DFT results

A neutral Zr-on-V antisite in ZrVRh6 (P4/mmm) (32-atom cell) was studied in r2SCAN, where its mean outward shift of the defect site's first shell of neighbours equals 0.070 Å and its largest shift of a host atom equals 0.071 Å.
A niobium-for-magnesium substitution in magnesium germanium arsenide (MgGeAs₂) (I4̄2d) (on 1 of 10 sublattice sites) was studied in PBEsol+DMFT, where its largest lasting moment of a d shell in the paramagnet equals 1.058 μB and its largest instantaneous moment of a d shell equals 1.895 μB.
The (0 1 0) face of Ag₂Cu₃In (Cm) (9.1-Å-thick slab) was studied in LDA, where its theoretical band gap equals 0.00 eV.
The (0 0 1) face of Ta₃Mo (Imma) (9.2-Å-thick slab) was studied in r2SCAN+SOC, where its theoretical band gap equals 0.00 eV.